Computed values

B33 HfNi / DFT-r2SCAN / interband contribution to ε2 at 0.5 eV 55 / interband contribution to ε2 at 0.75 eV 59 / interband contribution to ε2 at 1 eV 47 / interband contribution to ε2 at 1.25 eV 34 / interband contribution to ε2 at 1.5 eV 26 / interband contribution to ε2 at 2 eV 18
ScMg2Ni (I4/mmm) / DFT-r2SCAN / Bader volume averaged over Sc sites 13.2 Å3 / Bader volume averaged over Mg sites 15.8 Å3 / Bader volume averaged over Ni sites 30.2 Å3
SrEuMnO4 (I4mm) / r2SCAN+U / magnetization 0.39 T / degree of spin polarisation at the Fermi energy 88 %
Ti8FeCo2 (C2/m) / DFT-r2SCAN / real part of the dielectric constant at a wavelength of 633 nm 8.6 / imaginary part of the relative permittivity at 633 nm 28
C22H16Cl4CuS18 (P-1) / r2SCAN+rVV10 / electron DOS mass mde 8.0 mₑ / effective density of states in the conduction band at 300 K 5.7e+20 cm⁻³ / energy difference from the first conduction band to the next with the same spin 0.35 eV / spin splitting between the conduction band edges 0.01 eV / effective mass of holes 14 mₑ / density of states effective mass of holes 8.4 mₑ
Ru2VGe (P4/mmm) / DFT-r2SCAN / calculated energy gap 0.00 eV
Ca2RhRuO6 (P2_1/c) / r2SCAN shifted to the HSE06 gap / refractive index in the long-wavelength limit 3.26 / electronic part of the relative permittivity (εel) 10.6 / index of refraction at 589 nm 3.26 / optical anisotropy Δn in the long-wavelength limit 0.123 / optical anisotropy Δn (589 nm) 0.325 / direct optical absorption onset E_onset at 1 μm⁻¹ 1.43 eV
K3Pb2PaS6 (C2/m) / r2SCAN+rVV10 / distance between the nearest protactinium and sulfur atoms 2.67 angstrom / distance between the nearest lead and sulfur atoms 2.96 angstrom / distance between the nearest potassium and sulfur atoms 3.12 angstrom
Sc4SiAsTe2 (P2/m) / DFT-r2SCAN / N(EF) 0.33 per eV per atom
Ba8CoTi3Si8O32 (P4) / r2SCAN+U / bandgap pressure coefficient αP 9.0 meV/GPa / calculated V(dE_g/dV) -0.74 eV / logarithmic volume derivative of the magnetic moment 0.02 / incompressibility K 82.5 GPa
InF4 (C2/m) / r2SCAN+rVV10 / electron effective mass parallel to the layers 4.2 mₑ / electron DOS mass mde 6.3 mₑ / effective density of states in the conduction band at 300 K 4e+20 cm⁻³ / energy offset of the second conduction band from the first 0.36 eV / density of states effective mass of holes 42 mₑ / Nv at 300 K 6.9e+21 cm⁻³
Ni7GaBi2As2 (I4/mmm) / DFT-r2SCAN / As 4p orbital occupancy per atom 3.7 / occupied As 4p band center relative to the Fermi level -3.79 eV